First-principles data

a Si vacancy with added 2 H near the interface of SiO2 on 4H-SiC(11-20), 2.3 Å into the 4H-SiC from interface 1; hybrid DFT (HSE06) (remark: one site in one model; this method missed its lab check); ε(-1/-2) − E_VBM, 4H-SiC 2.33 eV
an O vacancy near the interface of Al2O3 on 4H-SiC(0001), 2.9 Å into the amorphous Al2O3 from interface 1, the Si face, (0001), of 4H-SiC against Al2O3, at a site bonded to 3 Al; DFT (r2SCAN) (remark: one site in one model; a metastable level in HSE06; includes a wider rearrangement of the stack; not converged with the cell's size; a lower structure may be missing; the same calculation in HSE06 missed its lab check); ε(+2/+1) − E_VBM, 4H-SiC 2.08 eV